DD-PBE0 predicts that N on O's site in amorphous InGaZnO4 (at an O site originally bonded to Ga at 1.83 Å, Ga at 1.85 Å, Zn at 1.96 Å) (remark: a learned potential made the glass; not checked against measurements, and a related check on crystals missed; one site in one model) has a reaction energy ΔE for V_O (charge 0) + ½N2 → filled site (charge -1) with E_F at the conduction band minimum (negative if favourable) of -0.33 eV and a reaction energy ΔE for V_O (charge +2) + ½N2 → filled site (charge -1) with E_F at the conduction band minimum (negative if favourable) of -1.15 eV.